Calculated properties

Bi2FeAlO6 (bismuth iron aluminum oxide) [R-3], (0001)-plane biaxial strain: +2%, cell clamped out of plane by hybrid DFT (HSE06) -> calculated energy band gap 2.73 eV
Ta4Se5S3 [Cm] by rev-vdW-DF2 -> average volume per atom 21.2 A^3/atom